DFT results

ordered Al$_{0.5}$Ga$_{0.5}$P$_{0.75}$As$_{0.25}$ [Pm] by PBE (remark: doubtful) → CBM effective mass 0.31 mₑ
I6 K2 Li1 Sb1 [Fm-3m] by PBEsol → CBM effective mass 0.33 mₑ
Li4AgF5 [R-3m], +3% biaxial strain in the (0001) plane, other dimensions held by PBE → CBM effective mass 1.55 mₑ
Al3 Ga2 N6 Sc1 [Cm] by r2SCAN → CBM effective mass 0.29 mₑ
ordered Si$_{0.25}$Ge$_{0.75}$O$_{2}$ [C2], -2% uniaxial strain parallel to [010] by r2SCAN → CBM effective mass 0.49 mₑ
K2S2O4ClF [Pm] by PBEsol (remark: doubtful) → CBM effective mass 0.48 mₑ
Mg1 O3 Ti1 [C2/m] by PBEsol (remark: doubtful) → CBM effective mass 5.03 mₑ
lonsdaleite (C) [P6$_{3}$/mmc], under 6 GPa pressure by LDA (VWN) → CBM effective mass 0.37 mₑ [measured: C (diamond, Fd-3m) at ambient pressure: electron mass 0.386 m_e (single crystal, conductivity, time-resolved cyclotron resonance)]